Computed values

Compound & Space group & Case & Method & r$_{min}$(La–Ge), charge state q = +1 [Å] & off-centre displacement of the La atom at charge +1 [Å] & r$_{min}$(La–Ge), charge state q = 0 [Å] & off-centre displacement of the La atom at charge 0 [Å] & r$_{min}$(La–Ge), charge state q = -1 [Å] & off-centre displacement of the La atom at charge -1 [Å] \\
\hline
zinc-blende GeSi & F$\bar{4}$3m & La substituting for Si & HSE06 hybrid DFT & 2.79 & 1.18 & 2.79 & 1.18 & 2.81 & 1.17 \\